Ag2SbSe2S (Cmc2_1); r2SCAN+rVV10; EFG tensor eigenvalue V_zz for Se 17.1 ×10²¹ V/m²; electric field gradient asymmetry η at the selenium nucleus 0.62; EFG tensor eigenvalue V_zz for S 9.08 ×10²¹ V/m²; electric field gradient asymmetry η at the sulfur nucleus 0.44; magnitude of C_Q(S) 15.2 MHz; frequency of the uppermost S NQR line 7.86 MHz
potassium europium mercury antimonide (KEuHgSb) (F-43m); r2SCAN+rVV10; formation energy per atom -0.74 eV per atom
MgZrMo3O12 (Pna21); r2SCAN shifted to the HSE06 gap; long-wavelength limit of the optical refractive index n_∞ 1.85; optical dielectric constant 3.42; refractive index n (λ = 589 nm) 1.90; long-wavelength birefringence 0.009; birefringence Δn at 589 nm 0.010; ν_d 26
Cs2TcBr2Cl4 (C2/m); r2SCAN+rVV10 shifted to the HSE06 gap; long-wavelength limit of the optical refractive index n_∞ 1.94; optical dielectric constant 3.78; refractive index n (λ = 589 nm) 2.03; long-wavelength birefringence 0.095; birefringence Δn at 589 nm 0.129; ν_d 12
RaLaCuO2(BO3) (P4bm); r2SCAN; formation energy per atom -2.68 eV per atom
cesium tantalum selenide (Cs3TaSe4) (Pnma); r2SCAN+rVV10; average volume per atom 38.8 Å³/atom
potassium sodium scandium fluoride (K2NaScF6) (I4/m); r2SCAN; average electron effective mass 29.00 mₑ
barium platinum zinc germanide (Ba2Pt6ZnGe) (C2/m); r2SCAN; N(E_F) with SOC 0.25 per eV per atom